At the r2SCAN's bands with HSE06's correction to the gap (with spin-orbit coupling) level, chalcopyrite copper gallium telluride (temperature: 300, carriers: holes, doping: 19) shows a calculated band gap with spin-orbit coupling of 1.21 eV. In the lab, CuGaTe2 (I-42d) shows a band gap of 1.24 eV (300 K, p-type).
At the HSE06 hybrid DFT level, Al<sub>72</sub>AsO<sub>72</sub>N<sub>23</sub> (space group P3m1) shows a calculated band gap with spin-orbit coupling of 3.92 eV.
At the B3LYP level, Be<sub>16</sub>Zn<sub>15</sub>PbSe<sub>32</sub> (space group I-4) shows a calculated band gap with spin-orbit coupling of 2.64 eV, a density of 4.77 g/cm³ and an energy above competing phases of 42 meV/atom.
According to HSEsol, Cd<sub>7</sub>Hg<sub>16</sub>Mg<sub>8</sub>SrS<sub>32</sub> (space group I-42m) has a calculated band gap with spin-orbit coupling of 1.69 eV, a density of 5.63 g/cm³ and an energy above competing phases of 33 meV/atom.
According to r2SCANh, SnCa<sub>16</sub>Ge<sub>15</sub>N<sub>32</sub> (space group I-4) has a calculated band gap with spin-orbit coupling of 3.90 eV, a density of 4.51 g/cm³ and an energy above competing phases of 15 meV/atom.
At the HSE06 hybrid DFT level, Mo<sub>31</sub>SnS<sub>64</sub> (space group P-6m2) shows a calculated band gap with spin-orbit coupling of 0.47 eV.
According to r2SCANh, Zr<sub>4</sub>Mo<sub>7</sub>O<sub>32</sub>S (space group P1) has a calculated band gap with spin-orbit coupling of 4.10 eV, a density of 4.58 g/cm³ and an energy above competing phases of 39 meV/atom.
At the r2SCANh level, GaAl31C16Se8S8 (space group P1) shows a calculated band gap with spin-orbit coupling of 2.37 eV, a density of 3.27 g/cm³ and an energy above competing phases of 13 meV/atom.
According to HSE06 hybrid DFT, Al<sub>15</sub>Ga<sub>32</sub>BiO<sub>72</sub> (space group P3) has a calculated band gap with spin-orbit coupling of 3.47 eV.
According to HSE06 hybrid DFT, BiPm<sub>15</sub>Se<sub>8</sub>O<sub>48</sub> (space group P1) (remark: 4f levels left out) has a calculated band gap with spin-orbit coupling of 4.50 eV.
At the HSE06 hybrid DFT level, NbIn<sub>12</sub>Sb<sub>3</sub>O<sub>28</sub> (space group C2/m) shows a calculated band gap with spin-orbit coupling of 2.51 eV, a density of 7.11 g/cm³ and an energy above competing phases of 83 meV/atom.
According to r2SCANh, Zn<sub>31</sub>HgO<sub>16</sub>Se<sub>16</sub> (space group C2) has a calculated band gap with spin-orbit coupling of 1.61 eV, a density of 5.88 g/cm³ and an energy above competing phases of 120 meV/atom.